DFT results

La2ZnPtO6 (C2/m, monoclinic); r²SCAN; electron mass (along b): 0.93 m_e; electron mass (at 13° from [10−1]): 1.3 m_e; electron mass (at 22° from [101]): 1.7 m_e
RbSnAs (P3m1, trigonal); r2SCAN+rVV10; electron mass (in the ab plane): 0.12 m_e; electron mass (along c): 0.14 m_e
RbAgInF6 (C2, monoclinic); r²SCAN; electron mass (along b): 19 m_e; electron mass (at 18° from the normal to the bc plane): 22 m_e
HgHfF6 (R-3, rhombohedral); r²SCAN; electron mass (in the ab plane): 0.82 m_e; electron mass (along c): 0.72 m_e